Formula	System	Functional	Remark	Areal density of contacts from the film's O to the electrode's Ti [per nm²]	Shortest length of contacts from the film's O to the electrode's Ti [Å]	Mean length of contacts from the film's O to the electrode's Ti [Å]	Areal density of contacts from the film's W to the electrode's Ti [per nm²]	Shortest length of contacts from the film's W to the electrode's Ti [Å]	Mean length of contacts from the film's W to the electrode's Ti [Å]
MFM capacitor at V = 0 (film: Pca21 Hf0.5Zr0.5O2 (001), both electrodes: TiN (111) with Ti termination)	8 cation planes thick, ordered alloy, rock-salt TiN strained to fit the film, abrupt single-domain model, polarization counted from cubic fluorite, with W in place of all the outermost cations and 1 O added for each outermost cation at its top interface, polarized toward the top interface, at the interface that the polarization points toward	r²SCAN+rVV10	not checked against measurements; the film reconstructed here	35.3	1.89	2.08	25.2	2.70	3.39